Simulation summary

| crystal | symmetry | theory | E_mix (ref. Li₂CdGeS₄ and Li₂ZnGeS₄, both I4̄2m) [meV per atom] |
|---|---|---|---|
| Li₄ZnCdGe₂S₈ | #38 | DFT (r2SCAN) | 5.821 |